MoNbV4 (F-43m) by PBEsol -> electrical resistivity at 300 K 18.3 μΩ-cm
RbSr2TaO5 (Immm) by PBEsol -> Debye temperature (elastic) 393.2 K
orthorhombic Ni2Si (Pmmn) by r2SCAN -> formation enthalpy -0.48 eV per atom; vs experiment: Ni2Si (δ, orthorhombic, Pnma): formation enthalpy -33.6 kcal/mol, or -0.486 eV/atom
orthorhombic SnNb3C2Ge2 (Pmm2) by PBEsol -> V/N 18.1 Å^3/atom